Cu₃O₅Sr₂(100) slab (Cmmm), film thickness 7.8 Å / BLYP (remark: doubtful: it includes the strain energy of another functional's geometry) / specific surface energy: 0.68 J m⁻²
Cu₂Mg₃Rh(110) slab (P4/mmm), film thickness 8.9 Å / HISS (remark: doubtful: it includes the strain energy of another functional's geometry) / specific surface energy: 1.34 J m⁻²
GeHgSr₂(110) slab (Fm3̄m), film thickness 13.6 Å / AM05 (remark: doubtful: it includes the strain energy of another functional's geometry) / specific surface energy: 0.76 J m⁻²
Rh₄Ru(101̄1) slab (R3̄m), film thickness 6.9 Å / HSE06 hybrid DFT (remark: doubtful: it includes the strain energy of another functional's geometry) / specific surface energy: 2.66 J m⁻²
Si₄W₃(100) slab (I4/mmm), film thickness 7.9 Å / r2SCAN meta-GGA / specific surface energy: 3.04 J m⁻²
Pt4Ni (I4/m), (110) surface, 12.9 Å film / r2SCAN meta-GGA / specific surface energy: 2.25 J m⁻²
AgMg₆Rh(100) slab (I4/mmm), film thickness 11.4 Å / optB86b-vdW (remark: doubtful: it includes the strain energy of another functional's geometry) / specific surface energy: 1.04 J m⁻²
Ag₄Au₃(010) slab (Immm), film thickness 6.1 Å / r2SCAN meta-GGA / specific surface energy: 1.08 J m⁻²
Ag₇In₃(100) slab (C2/m), film thickness 21.9 Å / r2SCAN+D3(BJ)-ATM / specific surface energy: 0.99 J m⁻²
GaGe₂Ni₂(100) slab (Pmmn), film thickness 6.0 Å / HISS+SOC (remark: doubtful: it includes the strain energy of another functional's geometry) / specific surface energy: 1.11 J m⁻²
SiZr₈(001) slab (I4/mmm), film thickness 8.4 Å / PET-OMat-S (machine-learned potential) / specific surface energy: 1.40 J m⁻²
NbPd₃Zn₂(110) slab (P4/mmm), film thickness 6.0 Å / HSEsol (remark: doubtful: it includes the strain energy of another functional's geometry) / specific surface energy: 1.90 J m⁻²
Al₂CuMgPd₂Y₃(110) slab (Amm2), film thickness 5.7 Å / r2SCAN meta-GGA / specific surface energy: 1.42 J m⁻²
Pd2PtSn2 (Cmc21), (100) surface, 8.6 Å film / DFT (PBEsol) / specific surface energy: 1.30 J m⁻²
Mg₂RhSr(112̄0) slab (R3m), film thickness 9.2 Å / HISS (remark: doubtful: it includes the strain energy of another functional's geometry) / specific surface energy: 0.73 J m⁻²
Ag₂AuS₄V(100) slab (I4̄2m), film thickness 11.1 Å / HSE06 hybrid DFT (remark: doubtful: it includes the strain energy of another functional's geometry) / specific surface energy: 0.12 J m⁻²
KTaO3 (R-3), (11-20) surface, 10.9 Å film / MS0 (remark: doubtful: it includes the strain energy of another functional's geometry) / specific surface energy: 0.51 J m⁻²
BeGeAs2 (I-42d), (110) surface, 7.6 Å film / r2SCAN meta-GGA / specific surface energy: 0.93 J m⁻²
GaAlN2 (Pca21), (100) surface, 13.6 Å film / DFT (PBEsol) / specific surface energy: 2.06 J m⁻²
CdO₃SnZn(010) slab (P2₁/m), film thickness 8.8 Å / r2SCAN+D3(BJ) / specific surface energy: 0.77 J m⁻²
Ag₂Cu₇(100) slab (C2/m), film thickness 15.6 Å / MACE-MPA-0 (machine-learned potential) / specific surface energy: 1.16 J m⁻²
Rh₅Sc₄Zr(110) slab (P4/mmm), film thickness 9.1 Å / BEEF-vdW (remark: doubtful: it includes the strain energy of another functional's geometry) / specific surface energy: 1.60 J m⁻²
Pd₂Sn₃Sr₃(010) slab (C2/m), film thickness 11.7 Å / PET-MAD-S 1.6 (machine-learned potential) / specific surface energy: 1.04 J m⁻²
L21 AlMnRh₂(110) slab, film thickness 8.4 Å / HSE06 hybrid DFT (remark: doubtful: it includes the strain energy of another functional's geometry) / specific surface energy: 2.03 J m⁻²
LiF2H (R-3m), (10-10) surface, 4.3 Å film / PET-MAD-S 1.6 (machine-learned potential) / specific surface energy: 0.67 J m⁻²
Cu₂NiSn₄(101̄1) slab (R3̄m), film thickness 10.8 Å / DFT-LDA (remark: doubtful: it includes the strain energy of another functional's geometry) / specific surface energy: 1.04 J m⁻²
anticotunnite cesium sulfide(001) slab, film thickness 15.4 Å / PET-OMat-S (machine-learned potential) / specific surface energy: 0.13 J m⁻²
Sb₂Sr₂Te(101) slab (I4/mmm), film thickness 16.6 Å / SevenNet-l3i5 (machine-learned potential) / specific surface energy: 0.19 J m⁻²
ordered Cd₀.₅Hg₀.₅S₀.₂₅Te₀.₇₅(112̄0) slab (R3m), film thickness 9.0 Å / PBEsol+D3(BJ) (remark: doubtful: it includes the strain energy of another functional's geometry) / specific surface energy: 0.46 J m⁻²
CuNiZr₄(101) slab (P4/mcc), film thickness 8.0 Å / HSE06 hybrid DFT (remark: doubtful: it includes the strain energy of another functional's geometry) / specific surface energy: 1.77 J m⁻²
Al₂As₂InN(010) slab (Cm), film thickness 3.7 Å / HSE06 hybrid DFT (remark: doubtful: it includes the strain energy of another functional's geometry) / specific surface energy: 0.46 J m⁻²
As₂SeSiY₄(100) slab (I4̄m2), film thickness 8.6 Å / HSE06 hybrid DFT (remark: doubtful: it includes the strain energy of another functional's geometry) / specific surface energy: 0.71 J m⁻²